First-principles data

Within HSE06 ΔSCF on r2SCAN geometries, an O atom (neighbours Ga at 1.77 Å (which has 4 O), Zn at 2.03 Å (4 O), In at 2.14 Å (5 O)) in InGaZnO₄ (amorphous, low density, 4.75 g/cm³) (undefected host, quenched structure no. 3) (remark: not checked against measurements; a learned potential made the glass) is found to have a core-level O 1s binding-energy shift (relative to its element's mean in the defect-free film) of -0.08 eV.
An O atom (in a molecule with no bond to the surface; bonded to C; accepting 2 H bonds from O) of intact adsorbed acetone on α-cristobalite SiO2(101) with 4.9 single silanols per nm² (coverage 0.61 per nm²) was studied in r2SCAN ΔSCF on r2SCAN+rVV10 geometries (remark: not checked against measurements), where its core-level O 1s binding-energy shift (relative to O bonded to C in gaseous acetone) equals 0.62 eV, its initial-state part of the O 1s shift (relative to O bonded to C in gaseous acetone) equals 1.63 eV and its final-state (screening) part of the O 1s shift (relative to O bonded to C in gaseous acetone) equals -1.01 eV.